{"compound": "aqueous cleavage of the Si-N bond of Si(OSi(OH)3)(OH)2-NHSiH3 (a cluster model of nitride with silica on it) by HF with H3O⁺", "system": "3 further explicit waters, etchant at 1 mol/L, its parts already together, associative path", "method": "B3LYP-D4/C-PCM", "remark": "this method missed its lab check; ωB97M-V's Si-N barriers are far below those from measured etch rates", "ΔG at 25 °C from the lower to the upper of the two points defining the ωB97M-V barrier [kJ mol⁻¹]": 20.9}